| crystal | symmetry | method | calculated Eg (direct) [eV] |
|---|---|---|---|
| SnPtS4 | Imma, No. 74 | PBE0@PBE | 2.526 |